Computed values

Compound & Case & Functional & Remark & Gibbs energy of the product complex relative to the separated reactants (25 °C) [kJ/mol] \\
\hline
Si–F cleavage through NH$_3$-assisted water attack on Si(OH)$_3$-F in aqueous solution & 3 added explicit waters, c(etchant) = 1 mol/L, along the associative path & ωB97M-V/SMD//B3LYP-D4 & this method missed its lab check & -0.3 \\
acid hydrolysis of the Si–N bond of SiF$_2$-NH in the SiF$_2$NH(SiH$_2$NH)$_2$ ring (silicon nitride cluster model) with H$_3$O⁺ in aqueous solution & 3 added explicit waters, c(etchant) = 1 mol/L, along the associative path & ωB97M-V/SMD//B3LYP-D4 & this method missed its lab check & -55.7 \\
Ge–H bond scission by OH⁻(aq) in the Ge(GeH$_3$)(OH)$_2$-H cluster model of germanium & 3 added explicit waters, c(etchant) = 1 mol/L, along the associative path & ωB97M-V/SMD//B3LYP-D4 & this method missed its lab check & -8.1 \\
aqueous cleavage of the Ge-O bond of Ge(OH)3-OSi(OH)3 (a cluster model of SiGe's oxide) by H2O2 (keeping its O-O bond) & 3 added explicit waters, c(etchant) = 1 mol/L, along the associative path & ωB97M-V/C-PCM//B3LYP-D4 & this method missed its lab check & 39.4 \\
aqueous reaction of HF$_2$⁻ and NH$_4$⁺ with Si(NH$_2$)$_2$(OH)-NHSiH$_3$ (a model cluster for Si3N4) that breaks the Si–N bond & 3 extra explicit H2O, [preassociated etchant] = 1 M, associative mechanism & r2SCAN-D4/SMD//B3LYP-D4 & this method missed its lab check & -60.7 \\
the aqueous cleavage of the W-O bond of WO2(OH)-OWO2OH (a cluster model of WO3) by F⁻ & 3 further explicit waters, etchant at 1 mol/L, a path on which the metal first binds the new group & PBE0-D3(BJ)/SMD//B3LYP-D4 & this method missed its lab check; includes the metal's uptake of water; the metal may hold too few waters; forms with a further bridge, which can be much lower, were left out & -42.8 \\
Si-Si bond cleavage in Si(SiH$_3$)(OH)F-SiH$_3$ (a cluster model of silicon) by OH⁻ in aqueous solution & 3 added explicit waters, c(etchant) = 1 mol/L, along the associative path & DLPNO-CCSD(T)/CBS//B3LYP-D4 plus ωB97M-V/SMD solvation & this method missed its lab check & -135.5 \\
aqueous cleavage of the Si-O bond of Si(OH)3-OSi(OH)3 (a cluster model of SiO2) by water (helped by NH4⁺) & 3 added explicit waters, c(etchant) = 1 mol/L, along the associative path & r2SCAN-D4/SMD//B3LYP-D4 & this method missed its lab check & 17.9 \\
the aqueous cleavage of the Si-N bond of Si(NH2)2(OH)-NH2 (a cluster model of silicon nitride) by OH⁻ & 3 further explicit waters, etchant at 1 mol/L, associative path & ωB97M-V/C-PCM//B3LYP-D4 & this method missed its lab check & -40.4 \\
the aqueous cleavage of the Hf-O bond of Hf(OH)3-OHf(OH)3 (a cluster model of HfO2) by HF2⁻ & no further explicit waters, etchant at 1 mol/L, a path on which the metal first binds the new group & r2SCAN-D4/SMD//B3LYP-D4 & this method missed its lab check; includes the metal's uptake of water; the metal may hold too few waters; with so few waters the separated reactants lie too high, so the etchant seems too reactive; forms with a further bridge, which can be much lower, were left out & -74.9 \\
the aqueous cleavage of the Si-O bond of Si(OH)2F-OSi(OH)3 (a cluster model of SiO2) by water (helped by acetic acid) & 3 further explicit waters, etchant at 1 mol/L, associative path & ωB97M-V/C-PCM//B3LYP-D4 & this method missed its lab check & 24.7 \\
wet-etch step in which HF and H$_3$O⁺ in water jointly break the Ge-O bond of the GeO$_2$ cluster model Ge(OH)F$_2$-OGe(OH)$_3$ & 3 extra explicit H2O, [preassociated etchant] = 1 M, associative mechanism & r2SCAN-D4/SMD//B3LYP-D4 & this method missed its lab check & -5.4 \\
hydrolysis of the Si–N bond in the silicon nitride cluster model Si(OH)$_3$-NH$_2$ by water in aqueous solution & extra explicit H2O: 6, medium: pure water, mechanism: associative & LC-ωPBE-D3(BJ)/SMD//B3LYP-D4 & this method missed its lab check & -37.0 \\
Si-Si bond cleavage in Si(SiH$_3$)(OH)$_2$-SiH$_3$ (a cluster model of silicon) by OH⁻ in aqueous solution & 3 added explicit waters, c(etchant) = 1 mol/L, along the associative path & ωB97M-V/C-PCM//B3LYP-D4 & this method missed its lab check & -124.3 \\
cleavage of the Ge–O bond by HF in water for the Ge(OH)$_3$-OSi(OH)$_3$ cluster model of oxidized SiGe & 3 added explicit waters, c(etchant) = 1 mol/L, along the associative path & ωB97M-V/SMD//B3LYP-D4 & this method missed its lab check & 15.2 \\
the aqueous cleavage of the Ge-Ge bond of Ge(OGeH3)3-GeH3 (a cluster model of germanium under its native oxide) by OH⁻ & 3 further explicit waters, etchant at 1 mol/L, associative path & PBE0-D3(BJ)/SMD//B3LYP-D4 & this method missed its lab check & 11.4 \\